At the r2SCAN+rVV10 level, the reaction O-Ta(NMe2)4* + N2H4 → O-Ta(NMe2)3(NHNH2)* + HNMe2 (co-reactant's ligand exchange; following O-H* + Ta(NMe2)5 → O-Ta(NMe2)4* + HNMe2; the grafted Ta is bonded to one O of the surface) on α-cristobalite SiO2(101) with 4.9 single silanols per nm² (1.63 nm² cell) shows a newly formed Ta–N bond distance in the final state of 2.08 angstrom and a newly formed H–O bond distance in the final state of 0.98 angstrom.